First-principles data

Task: estimate the HSE06 result for rhombohedral InGeSb (R-3m).
Answer: average DOS within approximately ±0.2 eV of the Fermi level 0.098 states/eV per atom

Q: What does PBEsol give for trigonal MoGe2C3 (P3m1)?
A: The average DOS within approximately ±0.2 eV of the Fermi level is 0.212 states/eV per atom, the shear modulus (VRH average) is 107.8 GPa, the Young's modulus (Voigt–Reuss–Hill average) is 273.3 GPa, the c11 is 364.9 GPa, the c12 is 120.6 GPa and the c13 is 94.82 GPa.

Q: What does SCAN give for MoI6 (R-3) (at 8 GPa)?
A: The average DOS within approximately ±0.2 eV of the Fermi level is 0.514 states/eV per atom.

Task: estimate the HSE06 result for orthorhombic NbAu (Pmma) (at the lattice parameters of NbPt).
Answer: average DOS within approximately ±0.2 eV of the Fermi level 0.533 states/eV per atom and mean carrier speed at the Fermi energy 5.316 10⁵ m/s